Calculated properties

| formula | symmetry | method | lattice constant a [Å] | lattice constant c [Å] |
|---|---|---|---|---|
| BiRu$_3$Hf$_3$As$_2$ | P3 | PBEsol | 6.719 | 3.917 |